{"compound": "an isolated pair of neutral Ti and Xe atoms", "system": "lowest electronic state found, classical scattering by the repulsive part of the potential, Ti striking Xe at rest, by laboratory energy", "method": "scalar-relativistic r2SCAN", "remark": "not checked against measurements", "cross-section for nuclear stopping at an energy of 136 eV [eV Å²]": 266, "cross-section for nuclear stopping at an energy of 409 eV [eV Å²]": 476, "cross-section for nuclear stopping at an energy of 1365 eV [eV Å²]": 799, "cross-section for nuclear stopping at an energy of 4094 eV [eV Å²]": 1220}
{"compound": "2H-WS2 (P63/mmc) with Cl on 6.25% of the S sites (2.3×10²¹ cm⁻³)", "system": "bulk layered crystal, periodic array of neutral dopants, at the undoped r2SCAN+rVV10 lattice, no spin-orbit coupling", "method": "HSE06 on r2SCAN+rVV10 geometries", "remark": "this method missed its lab check", "calculated Δ(EC − EV) of the pristine host with the same density n of jellium-compensated electrons [eV]": -0.037}
{"compound": "the gas-phase dissociative ionization e⁻ + SiCl(NH2) → Si(NH2)⁺ + Cl + 2 e⁻", "method": "CCSD(T)//ωB97X-D3(BJ)", "remark": "not checked against measurements", "thermochemical threshold at 0 K [eV]": 11.30}
{"compound": "pristine NiSi(010) in the Pnma setting with b as the smallest lattice parameter", "system": "surface Si atom (bonded to 4 Ni and Si, and to Mo of the adsorbate; level with the adsorbate-free surface's top heavy atom) beside intact adsorbed MoCl5, adsorbate coverage of 0.89 per nm²", "method": "r2SCAN+rVV10", "remark": "the thin slab distorts; the surface is metastable, as it has a lower form; partly dissociated, with a bond stretched by over 18%; at best metastable, as a reacted form is lower", "min. Si-Ni bond distance [Å]": 2.25, "maximum Si–Ni bond length [Å]": 2.47, "r(Si-Si) [Å]": 2.52, "interatomic distance of the Si-Mo bond (substrate to adsorbate) [Å]": 2.54}
{"compound": "the reaction NH3* → NH2* + H* on Al-terminated γ-TiAl(110)", "method": "RPBE//rev-vdW-DF2", "remark": "not checked against measurements", "reaction energy relative to isolated adsorbed species, without coadsorbate interactions [eV]": -0.42}
{"compound": "ZnInGaO4", "space_group": "R3m", "system": "As on Zn's site, ordered model, charge +3, no free-carrier scattering, 1e20 defects/cm³, 300 K, relaxation-time approximation", "method": "HSE06 (partly with r2SCAN force constants) + T-matrix and Boltzmann transport", "remark": "the same calculation in r2SCAN missed its lab check on dopants that give free carriers; the defect's scattering is probably a little low; the real, disordered material conducts heat much less well", "50% accumulation frequency of the lattice thermal conductivity [THz]": 1.3, "phonon mean free path ℓ at which the normalised accumulated κ is 50% [nm]": 310}
{"compound": "gas-phase ion-pair formation e⁻ + SiMe2(OtBu) → SiMe2⁻ + OtBu⁺ (rearranged) + e⁻", "method": "r2SCAN-D4//ωB97X-D3(BJ)", "remark": "not checked against measurements", "thermochemical threshold at 0 K [eV]": 9.19}
{"compound": "NH(ads) on C-precovered Rh(111) with an C areal density of 4.0 × 10^14 cm⁻²", "system": "in-plane cell area 1.01 nm²", "method": "rev-vdW-DF2", "remark": "the layer rearranges into a higher form than its reference, and a lower one may exist", "closest N(ads)–Rh(surf) contact [Å]": 1.97, "N–H bond distance in the adsorbate [Å]": 1.03}
{"compound": "aqueous-phase acidic hydrolysis of the silicon–nitrogen bond by H3O⁺ in silicon nitride modeled as the Si(NH2)3-NHSi(OH)3 cluster", "system": "plus 3 explicit H2O, etchant conc. 1 M, proceeding associatively", "method": "ωB97M-V/C-PCM//B3LYP-D4", "remark": "this method missed its lab check", "Gibbs free energy of the reactant complex relative to the separated reactants at 25 °C [kJ/mol]": -32.6, "Gibbs free energy change at 25 °C from the separated reactants to transition state 1 (Si-O bond-forming step) [kJ/mol]": -13.7, "free-energy difference at 25 °C (first intermediate, an adduct, minus separated reactants) [kJ/mol]": -25.5, "ΔG(IM2) relative to isolated reactants (adduct, T = 25 °C) [kJ/mol]": -9.7, "Gibbs free energy change at 25 °C from the separated reactants to the third transition state (2 H transfers) [kJ/mol]": -5.2, "Gibbs energy of the third reaction intermediate (adduct) minus the summed Gibbs energies of the individual reactants at 25 °C [kJ/mol]": -87.6}
{"compound": "corundum (Al2O3)", "system": "Mo_i center, charge-state-specific ground-state geometry", "method": "DD-r2SCAN", "remark": "not checked against measurements", "transition level ε(+/0) measured from the VBM [eV]": 7.26, "pressure coefficient of the (+1/0) transition level relative to the valence band maximum [meV/GPa]": -1, "∂(E_CBM − ε(+1/0))/∂P [meV/GPa]": 51}
{"compound": "reaction Ni(dmap)* → Ni* + dmap* on Ni(111)", "system": "dmap: 1-dimethylamino-2-propoxide", "method": "rev-vdW-DF2", "remark": "this method missed its lab check; close to its periodic image, so may depend on the cell's size; no saddle, as the path falls straight to the products", "proposed-path barrier height above the adsorbed initial state [eV]": 0.76}
{"compound": "Sb substituting for one Al atom at a depth of 2.2 Å in Al/Ir-terminated IrAl(110)", "method": "r2SCAN+rVV10 on rescaled rev-vdW-DF2 geometries", "remark": "the same calculation in rev-vdW-DF2 missed its lab check on pure metals", "formation energy of substitutional Sb at the Al site relative to SbH3(g) − 3/2 H2(g) and Al(s) [eV]": 1.85, "E_segr from a like site at 4.4 Å depth to this site (negative if exothermic) [eV]": -0.80}